## YSiTe3 (P-1)
DFT (r2SCAN) results
enthalpy of formation: -0.93 eV atom⁻¹

## Sr3Mg3Si4O14 (#8)
a learned potential, on a structure that the potential relaxed and DFT didn't results
mean atomic volume of the structure optimised with a machine-learned potential and not with DFT: 13.08 Å³ per atom
formation energy from a machine-learning potential on its own relaxed structure without DFT relaxation: -3.297 eV atom⁻¹
MLP-predicted formation energy with respect to competing phases for a structure relaxed by the MLP only, without DFT: 58 meV/atom

## Mg7In2 (#162), H interstitial (H_i)
DFT (r2SCAN) results
net spin moment change of the simulation cell after inserting one hydrogen atom: 0.00 μ_B

## KSr5Mn6O18 (P63/mcm)
DFT (r2SCAN) results
magnetization M: 0.00 μB per atom

## ZnSnN2 (P3m1)
a calculation of effective masses (r2SCAN on HSE06's structure, without spin-orbit coupling) results
vertical energy spacing from the valence band edge to the next band below: 0.69 eV

## 3R-WS2 (R3m)
vdW-DF-cx results
sliding barrier ΔE_slide: 1.89 meV/Å^2
interlayer sliding barrier (at the harder gap if there are two): 1.89 meV/Å^2

## Ir5B2P (I4/mcm), (001) surface
DFT (r2SCAN) results
surface energy per unit area: 1.08 J m⁻²

## MnFe6Ga6 (#71)
DFT (r2SCAN) results
cell volume per atom: 13.7 Å³ per atom

## RbLi2Mn2SiAs (#129)
DFT (r2SCAN) results
density ρ: 3.81 g/cm^3
energy relative to the most stable decomposition products: 108 meV/atom
atomization energy per atom: 3.00 eV atom⁻¹

## AcGaO3 (R-3c)
r2SCAN+U results
magnetization M: 0.00 μB per atom

## KHf2Au3Ga3 (#187)
r2SCAN+rVV10 results
density ρ: 10.59 g/cm^3
energy relative to the most stable decomposition products: 30 meV/atom
atomization energy per atom: 4.34 eV atom⁻¹
electronic DOS g(E_F): 0.50 per eV per atom

## Sc3AlO6 (#206)
hybrid DFT (HSE06) results
magnetization M: 0.00 μB per atom

## CsAg7Cd8 (#162)
r2SCAN+rVV10 results
cell volume per atom: 23.2 Å³ per atom

## K2Ca3Pt9P7 (#174)
r2SCAN+rVV10 results
cell volume per atom: 17.1 Å³ per atom

## Gd8AgGa7O24 (#2)
DFT (r2SCAN) results
computed band gap: 0.45 eV

## K2CuCrF6 (#225)
r2SCAN+U results
shear modulus G: 17 GPa
Young's modulus of elasticity: 47 GPa

## Rh2TiGa (P4/mmm)
DFT (PBEsol) results
cell volume per atom: 13.9 Å³ per atom

## V6O7 (R-3)
hybrid DFT (HSE06) results
magnetization M: 0.00 μB per atom

## Ac5Si4 (Pnma)
DFT (r2SCAN) results
computed band gap: 0.00 eV

## Nb10Ge7 (#162), (2-1-11)-oriented surface
DFT (r2SCAN) results
surface energy per unit area: 1.96 J m⁻²

## La3AgSnS7 (#173), (0001)-oriented surface
DFT (r2SCAN) results
surface energy per unit area: 0.70 J m⁻²

## Na2Zr2In2N (#164)
r2SCAN+rVV10 results
incompressibility: 48 GPa

## LiReO3 (#13), (010)-oriented surface
DFT (r2SCAN) results
remark: on (010), nearest to O and Re
dissociation barrier of adsorbed NH3 (r2SCAN): 1.18 eV
transition-state energy E_TS for dissociative adsorption of NH3 (r²SCAN): -0.04 eV

## SrLa2TaS6Cl (#4)
DFT (r2SCAN) results
r2SCAN-calculated ε_inf: 5.65